Simulation summary

Q: What does PET-OMAD-S (machine-learned potential) give for Al1 C2 Hf1 (space group P4/mmm)?
A: The elastic constant C44 is 73.20 GPa, the Poisson's ratio (Hill average) is 0.280, the longitudinal speed of sound in a polycrystal is 6.505 km/s, the transverse speed of sound in a polycrystal is 3.594 km/s and the elastic Debye temperature is 532.1 K.

Task: estimate the PET-MAD-S 1.6 (machine-learned potential) result for LaPt2Zn3 (space group P6/mmm).
Answer: elastic constant C44 56.20 GPa, Poisson's ratio (Hill average) 0.315, longitudinal speed of sound in a polycrystal 4.070 km/s, transverse speed of sound in a polycrystal 2.115 km/s and elastic Debye temperature 268.4 K

Task: estimate the MACE-MPA-0 (machine-learned potential) result for Sc3 Si5 (space group P-62m).
Answer: elastic constant C44 81.01 GPa, Poisson's ratio (Hill average) 0.215, longitudinal speed of sound in a polycrystal 7.229 km/s, transverse speed of sound in a polycrystal 4.354 km/s and elastic Debye temperature 560.0 K

Task: estimate the DFT (PBEsol) result for Cd1 O4 Zn3 (space group R3m).
Answer: elastic constant C44 21.92 GPa, Poisson's ratio (Hill average) 0.392, longitudinal speed of sound in a polycrystal 5.296 km/s, transverse speed of sound in a polycrystal 2.230 km/s and elastic Debye temperature 321.6 K

Task: estimate the PET-OMat-S (machine-learned potential) result for Ge4 Hf1 N8 Si1 (space group R3m).
Answer: elastic constant C44 130.8 GPa, Poisson's ratio (Hill average) 0.220, longitudinal speed of sound in a polycrystal 7.539 km/s, transverse speed of sound in a polycrystal 4.517 km/s and elastic Debye temperature 678.2 K

Q: What does MACE-MPA-0 (machine-learned potential) give for Ag1 Cu1 Ni1 Sn1 Te4 (space group I-4)?
A: The elastic constant C44 is 19.37 GPa, the Poisson's ratio (Hill average) is 0.366, the longitudinal speed of sound in a polycrystal is 3.238 km/s, the transverse speed of sound in a polycrystal is 1.490 km/s and the elastic Debye temperature is 162.2 K.

Task: estimate the PET-MAD-S 1.6 (machine-learned potential) result for Cu1 Sc1 Te2 (space group I-42d).
Answer: elastic constant C44 12.14 GPa, Poisson's ratio (Hill average) 0.428, longitudinal speed of sound in a polycrystal 3.397 km/s, transverse speed of sound in a polycrystal 1.205 km/s and elastic Debye temperature 130.7 K

Task: estimate the PET-OMAD-S (machine-learned potential) result for PtSi (space group P4/nmm).
Answer: elastic constant C44 88.61 GPa, Poisson's ratio (Hill average) 0.339, longitudinal speed of sound in a polycrystal 4.736 km/s, transverse speed of sound in a polycrystal 2.335 km/s and elastic Debye temperature 320.8 K

Task: estimate the MACE-MPA-0 (machine-learned potential) result for Ge1 In1 Pd5 (space group P4/mmm).
Answer: elastic constant C44 55.43 GPa, Poisson's ratio (Hill average) 0.341, longitudinal speed of sound in a polycrystal 4.422 km/s, transverse speed of sound in a polycrystal 2.171 km/s and elastic Debye temperature 284.7 K

Q: What does MACE-MPA-0 (machine-learned potential) give for Ir3 Zn1 (space group P-6m2)?
A: The elastic constant C44 is 79.09 GPa, the Poisson's ratio (Hill average) is 0.333, the longitudinal speed of sound in a polycrystal is 4.870 km/s, the transverse speed of sound in a polycrystal is 2.435 km/s and the elastic Debye temperature is 334.4 K.

Q: What does DFT (PBEsol) give for Ag1 Ba1 Br6 Ca1 Na1 (space group R3)?
A: The elastic constant C44 is 7.23 GPa, the highest zone-centre vibration of the computed cell is 186.4 cm⁻¹, the Poisson's ratio (Hill average) is 0.381, the longitudinal speed of sound in a polycrystal is 2.740 km/s, the transverse speed of sound in a polycrystal is 1.203 km/s and the elastic Debye temperature is 127.9 K.

Q: What does DFT (PBEsol) give for Ga4 In1 P4 Sb1 (space group R3m)?
A: The elastic constant C44 is 34.51 GPa, the Poisson's ratio (Hill average) is 0.265, the Vickers hardness (empirical estimate) is 5.960 GPa, the longitudinal speed of sound in a polycrystal is 5.138 km/s, the transverse speed of sound in a polycrystal is 2.906 km/s and the elastic Debye temperature is 339.8 K.

Q: What does PET-OMat-S (machine-learned potential) give for AuAg2Sn (space group P4/mmm)?
A: The elastic constant C44 is 8.59 GPa, the Poisson's ratio (Hill average) is 0.432, the longitudinal speed of sound in a polycrystal is 2.873 km/s, the transverse speed of sound in a polycrystal is 0.994 km/s and the elastic Debye temperature is 125.1 K.

Task: estimate the SevenNet-0 (machine-learned potential) result for As2 Cu1 Sn1 (space group I-42d).
Answer: elastic constant C44 10.42 GPa, highest zone-centre vibration of the computed cell 197.1 cm⁻¹ and Poisson's ratio (Hill average) 0.433

Task: estimate the PET-MAD-S 1.6 (machine-learned potential) result for Ga3Al3N5As (space group P3m1).
Answer: elastic constant C44 76.76 GPa, Poisson's ratio (Hill average) 0.281, Vickers hardness (empirical estimate) 12.24 GPa, longitudinal speed of sound in a polycrystal 7.400 km/s, transverse speed of sound in a polycrystal 4.083 km/s and elastic Debye temperature 585.6 K

Task: estimate the SevenNet-l3i5 (machine-learned potential) result for Cs2 I2 K2 O1 (space group I4/mmm).
Answer: elastic constant C44 0.45 GPa and Poisson's ratio (Hill average) 0.366

Q: What does MACE-MPA-0 (machine-learned potential) give for Ca1 Cu1 Si2 (space group P63/mmc)?
A: The elastic constant C44 is 33.38 GPa, the Poisson's ratio (Hill average) is 0.360, the longitudinal speed of sound in a polycrystal is 5.282 km/s, the transverse speed of sound in a polycrystal is 2.473 km/s and the elastic Debye temperature is 315.1 K.

Task: estimate the PET-OMat-S (machine-learned potential) result for C1 Nb1 Sn1 Ti1 (space group P-3m1).
Answer: elastic constant C44 91.64 GPa, Poisson's ratio (Hill average) 0.240, longitudinal speed of sound in a polycrystal 6.004 km/s, transverse speed of sound in a polycrystal 3.510 km/s and elastic Debye temperature 463.8 K

Task: estimate the PET-MAD-S 1.6 (machine-learned potential) result for Cl6 Cs1 Nb1 (space group R-3).
Answer: elastic constant C44 5.36 GPa, Poisson's ratio (Hill average) 0.259, longitudinal speed of sound in a polycrystal 2.567 km/s, transverse speed of sound in a polycrystal 1.464 km/s and elastic Debye temperature 156.3 K

Q: What does PET-OMAD-S (machine-learned potential) give for Cu4As (space group I4/m)?
A: The elastic constant C44 is 38.28 GPa, the Poisson's ratio (Hill average) is 0.402, the longitudinal speed of sound in a polycrystal is 4.272 km/s, the transverse speed of sound in a polycrystal is 1.730 km/s and the elastic Debye temperature is 252.3 K.

Q: What does PET-OMat-S (machine-learned potential) give for Co2 Pd1 Pt1 (space group P4mm)?
A: The elastic constant C44 is 102.0 GPa, the Poisson's ratio (Hill average) is 0.311, the longitudinal speed of sound in a polycrystal is 4.772 km/s, the transverse speed of sound in a polycrystal is 2.501 km/s and the elastic Debye temperature is 351.7 K.

Task: estimate the DFT (PBEsol) result for As1 Au1 Ca1 (space group P63mc).
Answer: elastic constant C44 28.53 GPa, Poisson's ratio (Hill average) 0.280, longitudinal speed of sound in a polycrystal 3.687 km/s, transverse speed of sound in a polycrystal 2.038 km/s and elastic Debye temperature 242.7 K

Q: What does MACE-MPA-0 (machine-learned potential) give for Al1 Ga1 Zr1 (space group P4/nmm)?
A: The elastic constant C44 is 43.15 GPa, the Poisson's ratio (Hill average) is 0.252, the longitudinal speed of sound in a polycrystal is 5.721 km/s, the transverse speed of sound in a polycrystal is 3.296 km/s and the elastic Debye temperature is 416.5 K.

Task: estimate the MACE-MPA-0 (machine-learned potential) result for MoSi2C3 (space group P63mc).
Answer: elastic constant C44 88.02 GPa, Poisson's ratio (Hill average) 0.257, longitudinal speed of sound in a polycrystal 8.284 km/s, transverse speed of sound in a polycrystal 4.741 km/s and elastic Debye temperature 700.8 K